Computed values

| crystal | case | functional | remark | theoretical bandgap variation arising from impurity-induced lattice strain alone [eV] |
|---|---|---|---|---|
| F-43m 3C-SiC with V impurities filling 3.12% of the Si sites (N_V = 1.5×10²¹ cm⁻³) | periodically repeated neutral impurity with -42m point symmetry, at the pure host's r2SCAN lattice constants | r²SCAN | not checked against measurements; another form is close in energy, and other methods may prefer it | 0.004 |
| cubic BN (F-43m) with Si on 6.25% of the N sites (5.3×10²¹ cm⁻³) | periodic array of neutral dopants, at the undoped r2SCAN lattice, site symmetry -43m | r²SCAN | not checked against measurements; another form is close in energy, and other methods may prefer it | -0.086 |